Calculated properties

Within HISS, a threefold-coordinated In atom (two P neighbors, one O neighbor, one dangling bond) near the HfO2/In-terminated InP(001) interface (0.9 Å into the InP from interface 2, the lower cation-terminated (001) face of InP against HfO2, total charge +1, reaction: In-H → bare In + H in a nearby bond) (remark: one path at one site in one model; an end point may not be fully relaxed; more than one step, with one saddle converged; not checked against measurements) is found to have a relative energy of the transition state, referenced to the neutral passivated site and an InP VBM hole of 0.10 eV.